Simulation summary

hybrid DFT (HSE06) gives orthorhombic CaMg$_{2}$CrSe$_{4}$ [Fmmm] (remark: not the ground state) a D$_{calc}$ of 4.370 g/cm^3, an avg. NN distance r$_{NN}$ of 2.671 angstrom, a lattice constant a of 5.645 angstrom, a c of 10.89 angstrom and an average Cr-site bond length (6 nearest neighbors) of 2.732 angstrom.
rigid-ion Morse (force field) predicts that BaMg2Si2O7 [C2/c] (+4.5% biaxial strain in the (001) plane) (remark: without LO-TO splitting) has a maximum zone-center phonon frequency (no LO-TO splitting) of 936 cm⁻¹.
DFT (PBEsol) gives Sr2Cu3O5 [Immm] a cell volume per atom of 12 Å³/atom.
DFT (PBEsol) gives hexagonal Ba$_{3}$As$_{2}$Bi [P$\bar{6}$2m] (remark: doubtful: the gap is so narrow that the bands may be crossed or inverted) a computed energy band gap of 0.0 eV.